Simulation summary

VSiC$_{2}$ (P3m1, #156); PET-OMat-S (machine-learned potential); frequency of the lowest Γ-point optical mode (negative values denote imaginary frequencies): 63.51 cm^-1
ScHfFe4 (F-43m); GGA-PBEsol; E$_{form}$: -0.3 eV atom⁻¹
RuGe (Pm$\bar{3}$m, #221), uniaxial ε_[001] = +2.4%, ε$_{⊥}$ = 0; GGA-PBEsol (remark: doubtful); elastic strain energy: 9.764 meV per atom
alpha-LiH$_{2}$N, -1.5% equibiaxial strain in (110); HSE06@PBE; theoretical electronic band gap: 4.9 eV